First-principles data

At the HSE06 level, Cr on Al's site in wurtzite AlN (P63mc) (charge 0, spin 3/2, about Cs symmetry, nucleus: Al with 4 N at 1.89 to 1.90 Å, 3.11 Å from the atom with the most spin, mean of 2 alike) shows a ²⁷Al quadrupolar coupling constant of 2.03 MHz, a η<sub>EFG</sub> of 0.12, a local spin population from Voronoi analysis of 0.007 electrons, an atomic s spin population ρ<sub>s</sub> (PAW sphere) of 0.002 electrons, a PAW-sphere p spin population of the atom of 0.003 electrons and a d-projected spin magnetization within the atom's PAW sphere of 0.001 electrons.